compound & space group & system & theory & remark & result \\
\hline
α-cristobalite SiO$_2$(101) slab with single (Q3) silanols at a coverage of 4.9 nm⁻² & - & C atom (in C2H3Cl2HfO2; bonded to 2 O and C) of the adsorbed product of the step O-HfCl3* + AcOH → O-HfCl2(OAc)* + HCl (earlier: HfCl4 binds at O-H and loses Cl as HCl), coverage 0.61 per nm² & r2SCAN ΔSCF on r2SCAN+rVV10 geometries & not checked against measurements; the product may have lower forms & C 1s BE shift due to initial-state effects (ref. C bound to 2 O and C in AcOH vapour) 1.09 eV \\
platinum dialuminide & Fm$\bar{3}$m, #225 & fluorite-type structure, under a constant hydrostatic pressure of 8 GPa, in tension along [100], other stresses relaxed, stress and strain counted from the hydrostatic state & r2SCAN meta-GGA & - & lateral strain normal to both the tensile axis and [010] at 1% elongation -0.4 %; lateral strain normal to both the tensile axis and [010] at 2.5% elongation -1.0 %; lateral strain normal to both the tensile axis and [010] at 5% elongation -2.0 %; lateral strain normal to both the tensile axis and [010] at 7.5% elongation -2.9 % \\